Calculated properties

| crystal | symmetry | case | theory | remark | prefactor A of the repulsive energy per unit length A/w² between steps a distance w apart [meV Å] |
|---|---|---|---|---|---|
| Mo (molybdenum) | Im-3m, No. 229 | step running along the [-111] direction on the (211) facet, no reconstruction, monolayer-high | PBEsol | not checked against measurements; not resolved from the numerical error | -282 |